Simulation summary

compound  symmetry  functional  largest lasting moment of a d shell in the paramagnet [μB]  largest instantaneous moment of a d shell [μB]  mass enhancement of the quasiparticles
calcium nickel nitride  No. 131  PBEsol+DMFT  0.179  1.028  1.519